- MgAg6Al (P4/mmm), Cd substitutional on Al (Cd_Al), 1 in 4: r2SCAN substitution energy -0.05 eV
- ScPt6Zn (P4/mmm), Ga substituting for Zn, 1 in 4: PET-MAD-S 1.6 (machine-learned potential) substitution energy -0.36 eV
- MnNiZn6 (P4/mmm), Co substitutional on Ni (Co_Ni), 1 in 4: SevenNet-0 (machine-learned potential) substitution energy 0.47 eV
- In5PAs3Sb (C2), Si substitutional on As (Si_As) (site 2 of 3), 1 in 9: PET-OMat-S+D3(BJ) (machine-learned potential) substitution energy 1.29 eV